At the r²SCAN level, HfTi$_4$In in Cmmm shows a hafnium 5d occupation number per atom of 3.2, a centre of gravity of the occupied Hf 5d states with respect to the Fermi energy of -1.58 eV, a titanium 3d occupation number per atom of 2.9, a centre of gravity of the occupied Ti 3d states with respect to the Fermi energy of -1.23 eV, an indium 5s occupation number per atom of 1.1 and a centre of gravity of the occupied In 5s states with respect to the Fermi energy of -6.39 eV.
According to r2SCAN+U, CsCo$_2$PuCl$_8$ in R32 has a cesium 5p occupation number per atom of 6.0, a centre of gravity of the occupied Cs 5p states with respect to the top of the valence band of -6.67 eV, a cobalt 3d occupation number per atom of 7.2, a centre of gravity of the occupied Co 3d states with respect to the top of the valence band of -3.41 eV, a plutonium 6d occupation number per atom of 1.7 and a plutonium 5f occupation number per atom of 5.2.
At the r²SCAN level, NaCaAlH$_6$ in F$\bar{4}$3m shows an aluminum 3p occupation number per atom of 2.4, a centre of gravity of the occupied Al 3p states with respect to the top of the valence band of -3.73 eV, a hydrogen 1s occupation number per atom of 1.4 and a centre of gravity of the occupied H 1s states with respect to the top of the valence band of -2.91 eV.
At the r²SCAN level, CmPdCuSi2 in I-4m2 shows a number of electrons in occupied 6d states per curium atom of 2.4, a mean energy of the occupied curium 6d states measured from E$_F$ of -3.05 eV, a number of electrons in occupied 5f states per curium atom of 7.1, a mean energy of the occupied curium 5f states measured from E$_F$ of -3.33 eV, a palladium 4d occupation number per atom of 9.2 and a centre of gravity of the occupied Pd 4d states with respect to the Fermi energy of -3.97 eV.
According to r²SCAN, TiV2Sb in Ama2 has an antimony 5p occupation number per atom of 3.7 and a centre of gravity of the occupied Sb 5p states with respect to the Fermi energy of -4.32 eV.
According to r2SCAN+rVV10, C$_{30}$H$_{34}$N$_8$O$_8$ in P$\bar{1}$ has a nitrogen 2p occupation number per atom of 3.4 and a centre of gravity of the occupied N 2p states with respect to the top of the valence band of -4.24 eV.
At the r²SCAN level, CaRh$_2$B$_2$ in I4/mmm shows a rhodium 4d occupation number per atom of 8.2, a centre of gravity of the occupied Rh 4d states with respect to the Fermi energy of -3.78 eV, a boron 2p occupation number per atom of 2.4 and a centre of gravity of the occupied B 2p states with respect to the Fermi energy of -3.89 eV.
According to r2SCAN+rVV10, C9H10ClFO2S in P-1 has a carbon 2p occupation number per atom of 2.8, a centre of gravity of the occupied C 2p states with respect to the top of the valence band of -4.99 eV, a hydrogen 1s occupation number per atom of 0.7, a centre of gravity of the occupied H 1s states with respect to the top of the valence band of -5.82 eV, an oxygen 2p occupation number per atom of 4.8 and a centre of gravity of the occupied O 2p states with respect to the top of the valence band of -3.17 eV.
According to r²SCAN, CuMnVS4 in Imma has a copper 3d occupation number per atom of 9.6, a centre of gravity of the occupied Cu 3d states with respect to the Fermi energy of -2.59 eV, a manganese 3d occupation number per atom of 5.2, a centre of gravity of the occupied Mn 3d states with respect to the Fermi energy of -3.78 eV, a vanadium 3d occupation number per atom of 3.7 and a centre of gravity of the occupied V 3d states with respect to the Fermi energy of -2.29 eV.
According to r²SCAN, Sc3CoSb2 in Pnma has a scandium 3d occupation number per atom of 1.9, a centre of gravity of the occupied Sc 3d states with respect to the Fermi energy of -1.97 eV, a cobalt 3d occupation number per atom of 8.0, a centre of gravity of the occupied Co 3d states with respect to the Fermi energy of -1.72 eV, an antimony 5s occupation number per atom of 1.5 and a centre of gravity of the occupied Sb 5s states with respect to the Fermi energy of -10.25 eV.
At the r²SCAN level, Hf$_3$CrAl$_3$Ge$_2$ in P$\bar{6}$2m shows a germanium 4s occupation number per atom of 1.2, a centre of gravity of the occupied Ge 4s states with respect to the Fermi energy of -10.12 eV, a germanium 4p occupation number per atom of 3.1 and a centre of gravity of the occupied Ge 4p states with respect to the Fermi energy of -4.22 eV.
According to r²SCAN, W$_8$Cr in I4/mmm has a tungsten 5d occupation number per atom of 4.9, a centre of gravity of the occupied W 5d states with respect to the Fermi energy of -3.24 eV, a chromium 3d occupation number per atom of 5.1 and a centre of gravity of the occupied Cr 3d states with respect to the Fermi energy of -2.29 eV.
At the r²SCAN level, Pt$_2$BiTe in P$\bar{6}$m2 shows a tellurium 5s occupation number per atom of 1.9, a centre of gravity of the occupied Te 5s states with respect to the Fermi energy of -12.05 eV, a tellurium 5p occupation number per atom of 4.1 and a centre of gravity of the occupied Te 5p states with respect to the Fermi energy of -4.21 eV.
According to r²SCAN, YTi3Bi4 in Fmmm has a bismuth 6p occupation number per atom of 3.6 and a centre of gravity of the occupied Bi 6p states with respect to the Fermi energy of -3.16 eV.
At the r²SCAN level, TiV$_3$Ge$_2$C$_2$ in P3m1 shows a titanium 3d occupation number per atom of 2.9, a centre of gravity of the occupied Ti 3d states with respect to the Fermi energy of -2.86 eV, a vanadium 3d occupation number per atom of 3.9, a centre of gravity of the occupied V 3d states with respect to the Fermi energy of -2.75 eV, a germanium 4s occupation number per atom of 1.5 and a centre of gravity of the occupied Ge 4s states with respect to the Fermi energy of -9.07 eV.
According to r²SCAN, LaVFe$_{11}$ in Imm2 has an iron 3d occupation number per atom of 6.7 and a centre of gravity of the occupied Fe 3d states with respect to the Fermi energy of -2.52 eV.